First-principles data

formula	space group	case	functional	result
monoclinic Co4NiPt4Cu	Cm, monoclinic	-	PBEsol	a 15.87 angstrom; unit-cell parameter b 2.652 angstrom; lattice parameter c 6.198 angstrom; mass per unit volume 14.96 g/cc; avg. NN distance rNN 2.487 angstrom; β (conventional cell) 104.4 °
La2Ni2SnSiAs2	P4mm	-	r²SCAN	near-Fermi-level density of states (DOS, window half-width ≈ 0.2 eV) 0.568 states/eV per atom; isotropic shear modulus μ (Hill approximation) 30.51 GPa; aggregate Young's modulus Y (VRH) 80.72 GPa; C11 138.8 GPa; C12 56.70 GPa; C13 47.26 GPa
tetragonal BaMgAg2Al	I-4m2, tetragonal	uniaxial [110] strain of +0.5%	r²SCAN	near-Fermi-level density of states (DOS, window half-width ≈ 0.2 eV) 0.535 states/eV per atom; strain energy 0.050 meV per atom; uniaxial stress σ (positive in tension) 0.136 GPa
trigonal Mn3ZnSeTe3	P3m1, trigonal	-	MS2	largest single-site spin moment (m_max) 4.348 μ_B